{"compound": "Sr2LaSi", "space_group": "P2_1/c", "method": "r2SCAN meta-GGA", "formation energy [eV/atom]": -0.40}
{"compound": "NaGaCr4S8", "space_group": "F-43m", "method": "r2SCAN meta-GGA", "formation energy [eV/atom]": -1.05}
{"compound": "Sr3LaWN5", "space_group": "P2_1/c", "method": "r2SCAN meta-GGA", "formation energy [eV/atom]": -1.21}
{"compound": "CaSnCl6", "space_group": "R-3", "method": "r2SCAN meta-GGA", "formation energy [eV/atom]": -1.71}
{"compound": "Mg2ZrAu", "space_group": "P3", "method": "r2SCAN meta-GGA", "formation energy [eV/atom]": -0.38}
{"compound": "Ag2ZnIn", "space_group": "Fm-3m", "method": "r2SCAN+rVV10", "formation energy [eV/atom]": 0.02}
{"compound": "BiFeO4", "space_group": "I4_1md", "method": "HSE06 hybrid DFT", "formation energy [eV/atom]": -1.10}
{"compound": "Cs4MnFe3O8", "space_group": "P-4", "method": "HSE06 hybrid DFT", "formation energy [eV/atom]": -1.71}
{"compound": "Mo2Mn2ZnAl2B2", "space_group": "Cmmm", "method": "r2SCAN meta-GGA", "formation energy [eV/atom]": -0.34}
{"compound": "PtHfTeSe6", "space_group": "P3m1", "method": "r2SCAN meta-GGA", "formation energy [eV/atom]": -0.65}
{"compound": "Sc3RhB2", "space_group": "Pnma", "method": "r2SCAN meta-GGA", "formation energy [eV/atom]": -0.44}
{"compound": "Zn2ZrTiTe6", "space_group": "Pm", "method": "r2SCAN+rVV10", "formation energy [eV/atom]": -0.74}
{"compound": "Co2PdZn2", "space_group": "I4/mmm", "method": "DFT (PBEsol)", "formation energy [eV/atom]": -0.20}
{"compound": "PdGaS3", "space_group": "C2/m", "method": "r2SCAN+rVV10", "formation energy [eV/atom]": -0.54}
{"compound": "BaSr7Ti4Tc4O24", "space_group": "P4/mmm", "method": "r2SCAN meta-GGA", "formation energy [eV/atom]": -2.94}
{"compound": "CaCoCrVSe6", "space_group": "P1", "method": "r2SCAN meta-GGA", "formation energy [eV/atom]": -0.96}
{"compound": "K2Ag4CdF16", "space_group": "P422", "method": "HSE06 hybrid DFT", "formation energy [eV/atom]": -1.57}
{"compound": "Li16Ba3Te11", "space_group": "R-3m", "method": "r2SCAN+rVV10", "formation energy [eV/atom]": -1.36}
{"compound": "GdIrO3", "space_group": "P21/c", "method": "r2SCAN meta-GGA", "formation energy [eV/atom]": -2.17}
{"compound": "In3P2", "space_group": "P-4m2", "method": "r2SCAN+rVV10", "formation energy [eV/atom]": -0.22}
{"compound": "SrInRhO4", "space_group": "Pmn2_1", "method": "r2SCAN meta-GGA", "formation energy [eV/atom]": -1.91}
{"compound": "Pb4ZrTi3O12", "space_group": "I4mm", "method": "r2SCAN+rVV10", "formation energy [eV/atom]": -2.63}
{"compound": "BiFe4SbO9", "space_group": "Pmc2_1", "method": "r2SCAN+U", "formation energy [eV/atom]": -1.61}
{"compound": "TaS3 (tantalum trisulfide)", "space_group": "P2_1/m", "system": "NSP calculation", "method": "r2SCAN meta-GGA", "formation energy [eV/atom]": -0.93}